* Cd₅SSe₂Te₂ (space group Imm2): Stillinger-Weber (force field) Voigt–Reuss–Hill shear modulus 26.14 GPa, VRH Young's modulus 66.58 GPa, polycrystalline Poisson's ratio ν (Hill average) 0.273, polycrystalline P-wave velocity 3.842 km/s, transverse wave speed cT in a polycrystalline solid 2.146 km/s, Debye temperature (elastic) 230.3 K
* NbSiC₂ (space group P3m1), P3m1 configuration, 38% heteroatomic pairs: PET-MAD-S 1.6 (machine-learned potential) Voigt–Reuss–Hill shear modulus 91.09 GPa, VRH Young's modulus 236.8 GPa, maximum zone-centre vibrational frequency of the computational cell 841.0 cm^-1, ΔE vs. P63mc order -38.77 meV/atom
* ZrAlN (space group P31m): MACE-MPA-0 (machine-learned potential) Voigt–Reuss–Hill shear modulus 51.04 GPa, VRH Young's modulus 138.0 GPa, C11 254.9 GPa, C12 133.4 GPa, C13 109.2 GPa, C33 203.3 GPa
* LaZnSbSe (space group P4/nmm): SevenNet-l3i5 (machine-learned potential) (remark: doubtful: it relaxed to a cell whose proportions differ from the given one's by over 8%) Voigt–Reuss–Hill shear modulus 10.61 GPa, VRH Young's modulus 29.85 GPa, C11 66.41 GPa, C12 54.60 GPa, C13 45.08 GPa, C33 60.73 GPa